Simulation summary

rVV10 gives Ga₂NI (space group P3m1, no. 156) a formation energy of -0.07 eV/atom.
r²SCAN predicts that NaSb2NbO6 (space group P4mm) (remark: doubtful: it includes the strain energy of another functional's geometry) has a formation energy of -1.82 eV/atom.